Simulation summary

Formula & Symmetry & Case & Method & Shortest interatomic distance from Mn in the bulk crystal (charge state -1) [angstrom] & Löwdin charge of Mn in the bulk, charge state -1 [e] & Hirshfeld magnetic moment of Mn in the bulk in charge state -1 [μ_B] \\
\hline
InP & F-43m & Mn on In's site at the In core of the 90° Shockley partial, Burgers vector 1/6⟨112⟩, line along ⟨110⟩, glide plane (111), core structure: glide set, with the double-period reconstruction, one defect per 16.7 Å of line & DFT-r2SCAN & 2.46 & 1.09 & 4.35 \\